Computed values

DFT-PBEsol predicts that YCo2Ge2 in I4/mmm has a G of 79 GPa and a Young's modulus of elasticity of 199 GPa.

r²SCAN+rVV10 predicts that LiTl4F5 in P-1 has a G of 6 GPa and a Young's modulus of elasticity of 16 GPa.

DFT-r2SCAN predicts that Th2CI3 in C2/m has a G of 9 GPa and a Young's modulus of elasticity of 24 GPa.

DFT-r2SCAN predicts that Nb2Pd3Se8 in Pbam has a G of 17 GPa and a Young's modulus of elasticity of 42 GPa.

DFT-r2SCAN predicts that Pd5AgP in P4/mmm has a G of 49 GPa and a Young's modulus of elasticity of 134 GPa.

DFT-r2SCAN gives Rb2NiAuO4 in Amm2 a G of 15 GPa and a Young's modulus of elasticity of 39 GPa.

DFT-r2SCAN predicts that La2HgO2 in I4/mmm has a G of 23 GPa and a Young's modulus of elasticity of 61 GPa.

DFT-r2SCAN predicts that Zr2Pd3Cd in P4mm has a G of 48 GPa and a Young's modulus of elasticity of 130 GPa.

r²SCAN+U predicts that KCrV2O7 in P2/c has a G of 43 GPa and a Young's modulus of elasticity of 108 GPa.

r²SCAN+rVV10 predicts that CaPdF4 in I4/mcm has a G of 35 GPa and a Young's modulus of elasticity of 94 GPa.

DFT-r2SCAN predicts that MoAlSi in P3_212 has a G of 132 GPa and a Young's modulus of elasticity of 321 GPa.

DFT-r2SCAN gives Sc2MgO in R-3m a G of 42 GPa and a Young's modulus of elasticity of 108 GPa.